Calculated properties

Task: estimate the HSE result for a substitutional N impurity at the O site in bixbyite diindium trioxide (spin magnetic moments of 0 and 1 μB in charge states +5 and +4, respectively) (remark: it has rearranged away from the named sites; an unsure charge correction; the same atoms are lower as another defect; from an extrapolated curve; such barriers missed their lab check, and real ones can be far lower).
Answer: E_b,n (classical, CC diagram, q = +5 before capture) 0.21 eV